Compound, Space group, System, Functional, Remark, Substitution energy [eV]
CaZnAl, C2/m, "Au_Zn defect, 1/12 substitution", r²SCAN+rVV10, -, -1.1
ordered Ga0.375Al0.625P0.25As0.75, R3m, "Be_Al defect (site 4 of 5), 1/15 substitution", SOGGA, doubtful: it includes the strain energy of another functional's geometry, 1.0